Ti2V3CN4 (P-6m2) was studied in PET-OMat-S (machine-learned potential), where its bulk modulus K equals 302 GPa.

Ga2Al2PSb3 (Cm) was studied in LDA, where its formation energy equals -0.22 eV/atom.

Within HSE, CaTiSnO5 (C2/c) is found to have a highest phonon frequency at q = 0 for the cell used in the calculation of 850.5 cm-1.

Within GGA-PBEsol, Ti2TaIr (P42/mmc) is found to have a calculated energy gap of 0.00 eV.